Calculated properties

* AgInZrF8 (space group P-1, #2): r²SCAN self-trapping energy EST of a hole 1.25 eV, depth of the hole polaron level 2.60 eV
* BaLaAlO4 (space group Pnma, #62): r²SCAN self-trapping energy EST of a hole 0.40 eV, depth of the hole polaron level 1.56 eV
* ThGeO4 (space group P21/c): r²SCAN self-trapping energy EST of a hole 0.76 eV, depth of the hole polaron level 2.45 eV
* KBaVO3(SeO3) (space group Pbcm, #57): r²SCAN self-trapping energy EST of a hole 0.96 eV, depth of the hole polaron level 2.05 eV
* Dy4O5S (space group P2/m, #10): r²SCAN (remark: no self-trapped carrier was found) self-trapping energy EST of a hole 0.00 eV
* Ba3NbVO7(O2) (space group P1, #1): r²SCAN self-trapping energy EST of a hole 1.20 eV, depth of the hole polaron level 2.50 eV
* LiMg2AlS4 (space group Pmn21, #31): r²SCAN self-trapping energy EST of a hole 0.47 eV, depth of the hole polaron level 1.57 eV
* ZnBeO2 (space group Pmc21): r²SCAN self-trapping energy EST of a hole 0.21 eV, depth of the hole polaron level 0.83 eV
* AlH3 (space group Fd-3m): r²SCAN (remark: no self-trapped carrier was found) self-trapping energy EST of a hole 0.00 eV
* BaMgO2 (space group P3121, #152): r²SCAN+rVV10 self-trapping energy EST of a hole 0.49 eV, depth of the hole polaron level 1.36 eV
* Li2Ga2TiGeO8 (space group R3, #146): r²SCAN self-trapping energy EST of a hole 0.84 eV, depth of the hole polaron level 2.04 eV
* CsVF6 (space group R-3): r²SCAN self-trapping energy EST of a hole 1.78 eV, depth of the hole polaron level 3.75 eV, hole polaron hopping barrier 0.33 eV
* alpha-lanthanum metaborate: r²SCAN self-trapping energy EST of a hole 0.63 eV, depth of the hole polaron level 1.91 eV
* orthorhombic bismuth triborate: r²SCAN self-trapping energy EST of a hole 0.57 eV, depth of the hole polaron level 2.11 eV
* rhombohedral lanthanum aluminate: r²SCAN self-trapping energy EST of a hole 0.36 eV, depth of the hole polaron level 1.24 eV
* spinel zinc gallate: r²SCAN self-trapping energy EST of a hole 0.20 eV, depth of the hole polaron level 0.94 eV
* Ge3Te2O12 (space group R-3, #148): r²SCAN self-trapping energy EST of a hole 0.97 eV, depth of the hole polaron level 2.42 eV, O-site self-trapped hole (STH) level above the valence band edge 2.42 eV
* calcium oxide (CaO): r²SCAN self-trapping energy EST of a hole 0.18 eV, depth of the hole polaron level 1.09 eV, O-site self-trapped hole (STH) level above the valence band edge 1.09 eV
* tin(II) phosphite (SnHPO3) (space group Cc, #9): r²SCAN+rVV10 self-trapping energy EST of a hole 0.52 eV, depth of the hole polaron level 1.87 eV
* BiAs3O9 (space group Cc, #9): r²SCAN self-trapping energy EST of a hole 0.61 eV, depth of the hole polaron level 1.43 eV
* Sr2Si3O8 (space group P21/c): r²SCAN self-trapping energy EST of a hole 1.26 eV, depth of the hole polaron level 2.83 eV, O-site self-trapped hole (STH) level above the valence band edge 2.83 eV
* lithium aluminate (LiAlO2) (space group Fd-3m, #227): r²SCAN self-trapping energy EST of a hole 0.85 eV, depth of the hole polaron level 2.39 eV
* Na2Ca(O2)2 (space group C2/c): r²SCAN self-trapping energy EST of a hole 1.24 eV, depth of the hole polaron level 2.83 eV
* Ga(OH)2Cl (space group P1, #1): r²SCAN self-trapping energy EST of a hole 1.23 eV, depth of the hole polaron level 3.02 eV